Simulation summary

Within r²SCAN, the (Ca_Ga + V_O) complex in monoclinic Ga2O3 (4 O around the Ga site (mean 1.84 Å) and 3 Ga around the O site (mean 1.91 Å), M = 2 μ_B for charge +3, 1 μ_B for charge +2) (remark: one charge would lose its carrier to a band; from an extrapolated curve; such values missed their lab check) is found to have a relaxation energy (charge +3, from the geometry of charge +2) of 0.70 eV and a Huang Rhys factor (charge +3, from the geometry of charge +2) of 18.
Within HSE06 on r²SCAN geometries, an O atom (neighbours Zn at 1.99 Å (which has 4 O), In at 2.12 Å (4 O), In at 2.19 Å (6 O), In at 2.29 Å (5 O); 2.43 Å from the defect) at an O vacancy holding one H (charge +1; as H on metal; the missing O was bonded to 4 In; nearest metals In at 2.1 Å, In at 2.2 Å, In at 2.4 Å, In at 2.7 Å and Zn at 3.0 Å) in amorphous multicomponent oxide with In, Ga and Zn cations in a mole ratio of 2:1:3 (remark: such values missed their lab check; a learned potential made the glass; the sign means little, as η is near 1) is found to have a quadrupole coupling C_Q of ¹⁷O of -2.16 MHz and a field-gradient asymmetry η of 0.89.
Sb at an Ru site in a-Ru50Ti50 (averaged over sites) was studied in r²SCAN (remark: a learned potential made the glass), where its Bader charge of Sb equals -0.71 e, its Bader volume of Sb equals 21.9 Å³, its magnetic moment of Sb equals 0 μB and its distance from Sb to its nearest atom equals 2.61 Å.
One Kr atom in amorphous SnO2 (at one cell's bottleneck, in a ring of 5 Sn and 5 O atoms, centred 1.56 Å from the nearest atom of the undisturbed glass, closest contact Kr to O 2.45 Å, at the transition state) was studied in r²SCAN+rVV10 (remark: a learned potential made the glass; bonds of the glass change; a lower path may be missing), where its Bader charge of Kr equals 0.02 e, its largest displacement of an atom of the glass equals 1.13 Å, its strain energy of the glass equals 2.50 eV and its strain energy that stays once the gas is removed equals 0.04 eV.